DFT results

Ag2CuO (space group C2/m, No. 12) | DFT (PBEsol) | ΔHf -0.12 eV per atom